DFT results

YCu2Zn5 (Immm) by r2SCAN → imaginary part of the dielectric constant due to interband transitions at 3 eV 9.9, imaginary part of the dielectric constant due to interband transitions at 5 eV 6.0
Hf2Ni2Sn (Cmmm) by r2SCAN → imaginary part of the dielectric constant due to interband transitions at 3 eV 17, imaginary part of the dielectric constant due to interband transitions at 5 eV 11
In4GaSn (P4/mmm) by r2SCAN → imaginary part of the dielectric constant due to interband transitions at 3 eV 4.8, imaginary part of the dielectric constant due to interband transitions at 5 eV 1.4
PtCu5Al2 (Pbam) by r2SCAN → imaginary part of the dielectric constant due to interband transitions at 3 eV 10, imaginary part of the dielectric constant due to interband transitions at 5 eV 6.4
LaCoNi (P-6m2) by r2SCAN → imaginary part of the dielectric constant due to interband transitions at 3 eV 14, imaginary part of the dielectric constant due to interband transitions at 5 eV 5.4
La2Ni4AgSb3 (P-4m2) by r2SCAN → imaginary part of the dielectric constant due to interband transitions at 3 eV 8.6, imaginary part of the dielectric constant due to interband transitions at 5 eV 9.1
Ca3Ru (Cmcm) by r2SCAN+rVV10 → imaginary part of the dielectric constant due to interband transitions at 0.5 eV 36, imaginary part of the dielectric constant due to interband transitions at 0.75 eV 32, imaginary part of the dielectric constant due to interband transitions at 1 eV 23, imaginary part of the dielectric constant due to interband transitions at 1.25 eV 24, imaginary part of the dielectric constant due to interband transitions at 1.5 eV 23, imaginary part of the dielectric constant due to interband transitions at 2 eV 15
PuFeC2 (P4/nmm) by r2SCAN → imaginary part of the dielectric constant due to interband transitions at 3 eV 13, imaginary part of the dielectric constant due to interband transitions at 5 eV 6.1
Sr4Ag3Bi8 (P-4m2) by r2SCAN+rVV10 → imaginary part of the dielectric constant due to interband transitions at 0.5 eV 111, imaginary part of the dielectric constant due to interband transitions at 0.75 eV 50, imaginary part of the dielectric constant due to interband transitions at 1 eV 24, imaginary part of the dielectric constant due to interband transitions at 1.25 eV 12, imaginary part of the dielectric constant due to interband transitions at 1.5 eV 7.1, imaginary part of the dielectric constant due to interband transitions at 2 eV 4.5
Zn2Ga2Bi (I4/mmm) by r2SCAN → imaginary part of the dielectric constant due to interband transitions at 3 eV 10, imaginary part of the dielectric constant due to interband transitions at 5 eV 2.3
Hf5In2 (C2/m) by r2SCAN → imaginary part of the dielectric constant due to interband transitions at 0.5 eV 80, imaginary part of the dielectric constant due to interband transitions at 0.75 eV 39, imaginary part of the dielectric constant due to interband transitions at 1 eV 32, imaginary part of the dielectric constant due to interband transitions at 1.25 eV 28, imaginary part of the dielectric constant due to interband transitions at 1.5 eV 27, imaginary part of the dielectric constant due to interband transitions at 2 eV 20
BaAu4In4 (P4_2/nmc) by r2SCAN → imaginary part of the dielectric constant due to interband transitions at 0.5 eV 109, imaginary part of the dielectric constant due to interband transitions at 0.75 eV 66, imaginary part of the dielectric constant due to interband transitions at 1 eV 36, imaginary part of the dielectric constant due to interband transitions at 1.25 eV 25, imaginary part of the dielectric constant due to interband transitions at 1.5 eV 20, imaginary part of the dielectric constant due to interband transitions at 2 eV 19
Ba2Au4InGe3 (P-4m2) by r2SCAN → imaginary part of the dielectric constant due to interband transitions at 3 eV 11, imaginary part of the dielectric constant due to interband transitions at 5 eV 6.7
ordered BaAg2Ga1.5Al0.5 (P-4m2) by r2SCAN → imaginary part of the dielectric constant due to interband transitions at 3 eV 5.2, imaginary part of the dielectric constant due to interband transitions at 5 eV 5.2
Y2ZrIn (P4/mmm) by r2SCAN → imaginary part of the dielectric constant due to interband transitions at 3 eV 9.6, imaginary part of the dielectric constant due to interband transitions at 5 eV 6.7
TiTa2V2B6 (Cmmm) by r2SCAN → imaginary part of the dielectric constant due to interband transitions at 0.5 eV 71, imaginary part of the dielectric constant due to interband transitions at 0.75 eV 56, imaginary part of the dielectric constant due to interband transitions at 1 eV 43, imaginary part of the dielectric constant due to interband transitions at 1.25 eV 33, imaginary part of the dielectric constant due to interband transitions at 1.5 eV 28, imaginary part of the dielectric constant due to interband transitions at 2 eV 19